Formula; Space group; System; Theory; Remark; Result
bixbyite indium sesquioxide; -; Y-for-In substitution, In site with C2 symmetry, neutral charge state, defect concentration 1 × 10²⁰ cm⁻³; r2SCAN + T-matrix and Boltzmann transport; this method missed its lab check; "mode-averaged phonon scattering rate at 0.5 THz due solely to defect-induced mass disorder 0.00079 ns⁻¹; mode-averaged phonon scattering rate at 1 THz due solely to defect-induced mass disorder 0.013 ns⁻¹; mode-averaged phonon scattering rate at 1.5 THz due solely to defect-induced mass disorder 0.066 ns⁻¹; mode-averaged phonon scattering rate at 2 THz due solely to defect-induced mass disorder 0.22 ns⁻¹; mode-averaged phonon scattering rate at 3 THz due solely to defect-induced mass disorder 1.5 ns⁻¹; mode-averaged phonon scattering rate at 4 THz due solely to defect-induced mass disorder 6.0 ns⁻¹"
zinc-blende InAs; F-43m; Al on In's site, neutral, 1e20 defects/cm³; PBEsol (partly with r2SCAN force constants) + T-matrix and Boltzmann transport; "the same calculation in r2SCAN missed its lab check; the host's gap nearly or wholly closes in this functional"; "mode-averaged phonon scattering rate at 0.5 THz due solely to defect-induced mass disorder 0.042 ns⁻¹; mode-averaged phonon scattering rate at 1 THz due solely to defect-induced mass disorder 0.98 ns⁻¹; mode-averaged phonon scattering rate at 1.5 THz due solely to defect-induced mass disorder 14 ns⁻¹; mode-averaged phonon scattering rate at 2 THz due solely to defect-induced mass disorder 34 ns⁻¹"
4H-carborundum; -; Li-for-Si substitution, 4H phase, k-type Si position, uncharged, 3 unpaired e⁻, defect conc. 1E20/cm3; r2SCAN + T-matrix and Boltzmann transport; "this method missed its lab check; leaves out scattering by the defect's spin or reorientation; the change in the bonds probably reaches beyond the atoms calculated"; "mode-averaged phonon scattering rate at 2 THz due solely to defect-induced mass disorder 0.039 ns⁻¹; mode-averaged phonon scattering rate at 3 THz due solely to defect-induced mass disorder 0.19 ns⁻¹; mode-averaged phonon scattering rate at 4 THz due solely to defect-induced mass disorder 0.58 ns⁻¹; mode-averaged phonon scattering rate at 6 THz due solely to defect-induced mass disorder 2.7 ns⁻¹; mode-averaged phonon scattering rate at 8 THz due solely to defect-induced mass disorder 10 ns⁻¹; mode-averaged phonon scattering rate at 12 THz due solely to defect-induced mass disorder 64 ns⁻¹"
zinc blende Ge0.5Si0.5; -; Pd-for-Si substitution, ordered approximant, 1×10²⁶ neutral defects/m³; r2SCAN + T-matrix and Boltzmann transport; "this method missed its lab check; rough, as its electronic state depends on the k-points; the real, disordered material conducts heat much less well; rough, as an atom is too loosely held to be harmonic"; "mode-averaged phonon scattering rate at 0.5 THz due solely to defect-induced mass disorder 0.012 ns⁻¹; mode-averaged phonon scattering rate at 1 THz due solely to defect-induced mass disorder 0.22 ns⁻¹; mode-averaged phonon scattering rate at 1.5 THz due solely to defect-induced mass disorder 1.6 ns⁻¹; mode-averaged phonon scattering rate at 2 THz due solely to defect-induced mass disorder 11 ns⁻¹; mode-averaged phonon scattering rate at 3 THz due solely to defect-induced mass disorder 47 ns⁻¹; mode-averaged phonon scattering rate at 4 THz due solely to defect-induced mass disorder 22 ns⁻¹"
beta-gallia; C2/m, no. 12; H-for-O substitution, 3-fold O site (bonded to 2 tetrahedral Ga), q = +1, without phonon–carrier scattering, defect density 1e20 cm⁻³; HSE06 (partly with r2SCAN force constants) + T-matrix and Boltzmann transport; the same calculation in r2SCAN missed its lab check on dopants that give free carriers; "mode-averaged phonon scattering rate at 1.5 THz due solely to defect-induced mass disorder 0.016 ns⁻¹; mode-averaged phonon scattering rate at 2 THz due solely to defect-induced mass disorder 0.055 ns⁻¹; mode-averaged phonon scattering rate at 3 THz due solely to defect-induced mass disorder 0.21 ns⁻¹; mode-averaged phonon scattering rate at 4 THz due solely to defect-induced mass disorder 0.75 ns⁻¹; mode-averaged phonon scattering rate at 6 THz due solely to defect-induced mass disorder 3.0 ns⁻¹"
ZnInGaO4; R3m; Na on In's site, ordered model, charge -2, no free-carrier scattering, 1e20 defects/cm³; PBEsol (partly with r2SCAN force constants) + T-matrix and Boltzmann transport; "the same calculation in r2SCAN missed its lab check on dopants that give free carriers; the change in the bonds probably reaches beyond the atoms calculated; the real, disordered material conducts heat much less well"; "mode-averaged phonon scattering rate at 0.5 THz due solely to defect-induced mass disorder 0.010 ns⁻¹; mode-averaged phonon scattering rate at 1 THz due solely to defect-induced mass disorder 0.15 ns⁻¹; mode-averaged phonon scattering rate at 1.5 THz due solely to defect-induced mass disorder 0.78 ns⁻¹; mode-averaged phonon scattering rate at 2 THz due solely to defect-induced mass disorder 1.6 ns⁻¹; mode-averaged phonon scattering rate at 3 THz due solely to defect-induced mass disorder 11 ns⁻¹; mode-averaged phonon scattering rate at 4 THz due solely to defect-induced mass disorder 26 ns⁻¹"
aluminium arsenide; -; Se-for-As substitution, q = +1, n_def = 1 × 10²⁰ cm⁻³, no scattering by free carriers; r2SCAN + T-matrix and Boltzmann transport; "this method missed its lab check on dopants that give free carriers; the change in the bonds probably reaches beyond the atoms calculated"; "mode-averaged phonon scattering rate at 0.5 THz due solely to defect-induced mass disorder 4.6e-05 ns⁻¹; mode-averaged phonon scattering rate at 1 THz due solely to defect-induced mass disorder 0.00083 ns⁻¹; mode-averaged phonon scattering rate at 1.5 THz due solely to defect-induced mass disorder 0.0053 ns⁻¹; mode-averaged phonon scattering rate at 2 THz due solely to defect-induced mass disorder 0.025 ns⁻¹; mode-averaged phonon scattering rate at 3 THz due solely to defect-induced mass disorder 0.27 ns⁻¹; mode-averaged phonon scattering rate at 4 THz due solely to defect-induced mass disorder 0.26 ns⁻¹"
aluminium antimonide; -; P-for-Sb substitution, N_defect = 1E+20 cm-3, zero defect charge; PBEsol (partly with r2SCAN force constants) + T-matrix and Boltzmann transport; the same calculation in r2SCAN missed its lab check; "mode-averaged phonon scattering rate at 0.5 THz due solely to defect-induced mass disorder 0.044 ns⁻¹; mode-averaged phonon scattering rate at 1 THz due solely to defect-induced mass disorder 0.75 ns⁻¹; mode-averaged phonon scattering rate at 1.5 THz due solely to defect-induced mass disorder 6.6 ns⁻¹; mode-averaged phonon scattering rate at 2 THz due solely to defect-induced mass disorder 29 ns⁻¹; mode-averaged phonon scattering rate at 3 THz due solely to defect-induced mass disorder 98 ns⁻¹"
diamond-cubic Ge; Fd-3m; Se on Ge's site, neutral, 1e20 defects/cm³; PBEsol (partly with r2SCAN force constants) + T-matrix and Boltzmann transport; "the same calculation in r2SCAN missed its lab check; rough, as its electronic state depends on the k-points; the host's gap nearly or wholly closes in this functional; the force constants are rough"; "mode-averaged phonon scattering rate at 0.5 THz due solely to defect-induced mass disorder 0.00011 ns⁻¹; mode-averaged phonon scattering rate at 1 THz due solely to defect-induced mass disorder 0.0021 ns⁻¹; mode-averaged phonon scattering rate at 1.5 THz due solely to defect-induced mass disorder 0.020 ns⁻¹; mode-averaged phonon scattering rate at 2 THz due solely to defect-induced mass disorder 0.17 ns⁻¹; mode-averaged phonon scattering rate at 3 THz due solely to defect-induced mass disorder 0.25 ns⁻¹; mode-averaged phonon scattering rate at 4 THz due solely to defect-induced mass disorder 0.065 ns⁻¹"
zinc monoxide; -; Ga-for-Zn substitution, q = +1, n_def = 1 × 10²⁰ cm⁻³, no scattering by free carriers; PBEsol (partly with r2SCAN force constants) + T-matrix and Boltzmann transport; the same calculation in r2SCAN missed its lab check on dopants that give free carriers; "mode-averaged phonon scattering rate at 1.5 THz due solely to defect-induced mass disorder 0.0049 ns⁻¹; mode-averaged phonon scattering rate at 2 THz due solely to defect-induced mass disorder 0.019 ns⁻¹; mode-averaged phonon scattering rate at 3 THz due solely to defect-induced mass disorder 0.27 ns⁻¹; mode-averaged phonon scattering rate at 4 THz due solely to defect-induced mass disorder 0.32 ns⁻¹"
α-aluminium oxide; R-3c, no. 167; Hf-for-Al substitution, charge-neutral paramagnetic centers with 1 unpaired electron, N_def = 1×10^20 cm^-3; HSE06 (partly with r2SCAN force constants) + T-matrix and Boltzmann transport; "the same calculation in r2SCAN missed its lab check; leaves out scattering by the defect's spin or reorientation; the force constants are rough"; "mode-averaged phonon scattering rate at 2 THz due solely to defect-induced mass disorder 4.0 ns⁻¹; mode-averaged phonon scattering rate at 3 THz due solely to defect-induced mass disorder 62 ns⁻¹; mode-averaged phonon scattering rate at 4 THz due solely to defect-induced mass disorder 550 ns⁻¹; mode-averaged phonon scattering rate at 6 THz due solely to defect-induced mass disorder 85 ns⁻¹; mode-averaged phonon scattering rate at 8 THz due solely to defect-induced mass disorder 69 ns⁻¹; mode-averaged phonon scattering rate at 12 THz due solely to defect-induced mass disorder 42 ns⁻¹"
beta-trisilicon tetranitride; -; B-for-N substitution, N 2c site on the threefold axis, neutral charge state, B relaxed off-site, defect concentration 1 × 10²⁰ cm⁻³; HSE06 (partly with r2SCAN force constants) + T-matrix and Boltzmann transport; "the same calculation in r2SCAN missed its lab check; this method makes the pure crystal's conductivity far too high"; "mode-averaged phonon scattering rate at 2 THz due solely to defect-induced mass disorder 0.0016 ns⁻¹; mode-averaged phonon scattering rate at 3 THz due solely to defect-induced mass disorder 0.011 ns⁻¹; mode-averaged phonon scattering rate at 4 THz due solely to defect-induced mass disorder 0.022 ns⁻¹; mode-averaged phonon scattering rate at 6 THz due solely to defect-induced mass disorder 0.16 ns⁻¹; mode-averaged phonon scattering rate at 8 THz due solely to defect-induced mass disorder 0.86 ns⁻¹; mode-averaged phonon scattering rate at 12 THz due solely to defect-induced mass disorder 5.7 ns⁻¹"